Computed values

tetragonal In5AgSe8 (#111), small electron polaron
functional: r2SCAN+rVV10
remark: no self-trapped carrier was found
trapping energy: 0.00 eV

monoclinic C12H18Br4 (#9), small electron polaron
functional: r2SCAN+rVV10
trapping energy: 1.56 eV
energy level below the conduction band minimum: 3.61 eV
lattice distortion energy: 2.05 eV

tetragonal AlAg2BSe4 (#82), self-localized hole
functional: r2SCAN
remark: no self-trapped carrier was found
trapping energy: 0.00 eV

triclinic Nb2S9 (#2), small electron polaron
functional: r2SCAN+rVV10
trapping energy: 0.58 eV
energy level below the conduction band minimum: 1.17 eV
lattice distortion energy: 0.59 eV
hopping barrier: 0.36 eV

orthorhombic Hg2GeO4 (#70), self-localized hole
functional: r2SCAN+rVV10
trapping energy: 0.29 eV
energy level above the valence band maximum: 0.83 eV
lattice distortion energy: 0.54 eV
hopping barrier: 0.04 eV

pyrochlore yttrium pyrogermanate (#227), small electron polaron
functional: r2SCAN
remark: no self-trapped carrier was found
trapping energy: 0.00 eV

Sr5Mo2N7 (P-1), self-trapped electron
functional: r2SCAN
trapping energy: 0.13 eV
energy level below the conduction band minimum: 0.58 eV
lattice distortion energy: 0.45 eV

Ba5SnTe6 (C2/m), self-trapped hole
functional: r2SCAN+rVV10
trapping energy: 0.27 eV
energy level above the valence band maximum: 0.62 eV
lattice distortion energy: 0.35 eV

monazite-type bismuth(III) phosphate (#14), small electron polaron
functional: r2SCAN
trapping energy: 0.56 eV
energy level below the conduction band minimum: 1.97 eV
lattice distortion energy: 1.41 eV
hopping barrier: 0.35 eV

monoclinic Sr2PtO8H8 (#14), self-localized hole
functional: r2SCAN
trapping energy: 0.81 eV
energy level above the valence band maximum: 1.70 eV
lattice distortion energy: 0.89 eV

chalcopyrite BeGeN2, self-localized hole
functional: r2SCAN
remark: no self-trapped carrier was found
trapping energy: 0.00 eV

monoclinic Al2Ag2SeS3 (#5), small electron polaron
functional: r2SCAN
remark: no self-trapped carrier was found
trapping energy: 0.00 eV

monoclinic ZnTiB2O6 (#14), small electron polaron
functional: r2SCAN
trapping energy: 0.74 eV
energy level below the conduction band minimum: 1.55 eV
lattice distortion energy: 0.81 eV
hopping barrier: 0.26 eV

α-P3N5 (C2/c), self-trapped hole
functional: r2SCAN
trapping energy: 0.04 eV
energy level above the valence band maximum: 0.63 eV
lattice distortion energy: 0.59 eV

Cd4TeSe3 (P-43m), self-trapped hole
functional: r2SCAN+rVV10
remark: no self-trapped carrier was found
trapping energy: 0.00 eV

orthorhombic Sb2Se3 (Pnma), self-trapped electron
functional: r2SCAN+rVV10
remark: The perfect crystal gains by a distortion that a defect or a carrier set off in another calculation, so it is probably unstable at 0 K, and these numbers are for the undistorted form; no self-trapped carrier was found
trapping energy: 0.00 eV